Simulation summary

[DD-PBE0] interstitial hydrogen in amorphous InGaZnO4 quenched at 270 K/ps, model 4 (168 atoms/cell), Fermi level at EC, reservoir ½H2 (remark: a learned potential made the glass; not checked against measurements): formation energy at the most stable site (charge +1) = -0.83 eV, formation energy at the most stable site (charge -1, counting only the hydride at -1) = -0.16 eV